Simulation summary

MgInAlSe4 (I-4), at 600 K by r2SCAN+rVV10 → 50% thermal conductivity accumulation frequency 33 cm⁻¹, 90% thermal conductivity accumulation frequency 66 cm⁻¹
hexagonal La2O2S (P-3m1), temp. 300 K by r2SCAN → 50% thermal conductivity accumulation frequency 60 cm⁻¹, 90% thermal conductivity accumulation frequency 132 cm⁻¹
ThSr2H8 (Immm), temp. 300 K by r2SCAN → 50% thermal conductivity accumulation frequency 70 cm⁻¹, 90% thermal conductivity accumulation frequency 140 cm⁻¹
RuLaBa2O6 (C2/m), temp. 300 K by r2SCAN → 50% thermal conductivity accumulation frequency 86 cm⁻¹, 90% thermal conductivity accumulation frequency 326 cm⁻¹